the reaction AlHF* → AlH* + F* on Mo(110) was studied in r2SCAN+rVV10//rev-vdW-DF2 (remark: this method puts whole depositions too far uphill), where its reaction energy relative to isolated adsorbed species, without coadsorbate interactions equals 0.68 eV.
Within rev-vdW-DF2, the reaction Ru(chd)* → Ru(cyclo[CH2CHCHCHCHCH])* + H* on Ru(10-11) (chd: 1,3-cyclohexadiene) (remark: this method puts whole depositions too far uphill) is found to have a reaction energy relative to isolated adsorbed species, without coadsorbate interactions of -0.67 eV.